When Ag$_2$HfGeO$_5$ (Pnma) is calculated with r2SCAN meta-GGA, the crystal density is 7.62 g/cm^3, the decomposition energy ΔE$_d$ (compound minus competing phases) is 37 meV per atom and the atomization energy per atom is 5.25 eV per atom.

We ran r2SCAN meta-GGA on MoMnGa$_8$ (Pm$\bar{3}$m) and found that its crystal density is 6.40 g/cm^3, its decomposition energy ΔE$_d$ (compound minus competing phases) is 0 meV per atom, its atomization energy per atom is 3.31 eV per atom and its DOS at E$_F$ is 0.15 per eV per atom.

We ran HSE06 hybrid DFT on BiRuO3(OH)2 (Cc) and found that its calculated bandgap energy is 1.6 eV.

We ran r2SCAN+rVV10 on TaNbS (P4/nmm) and found that its crystal density is 10.03 g/cm^3, its atomization energy per atom is 6.85 eV per atom and its DOS at E$_F$ is 0.588 per eV per atom.

When La$_3$Zr$_5$Ta$_2$ (Pmc2$_1$) is calculated with r2SCAN meta-GGA, the crystal density is 7.58 g/cm^3, the decomposition energy ΔE$_d$ (compound minus competing phases) is 69 meV per atom, the atomization energy per atom is 5.55 eV per atom and the DOS at E$_F$ is 1.18 per eV per atom.

When Mo1 O4 P1 (Pnma) is calculated with r2SCAN meta-GGA, the crystal density is 4.77 g/cm^3, the decomposition energy ΔE$_d$ (compound minus competing phases) is 11 meV per atom and the atomization energy per atom is 5.54 eV per atom.

When SrNi4Si (Cmcm) is calculated with r2SCAN meta-GGA, the volume is 15 Å3/atom.

When BiNbO$_3$(O$_2$) (P2$_1$/m) is calculated with r2SCAN+rVV10, the volume is 13 Å3/atom.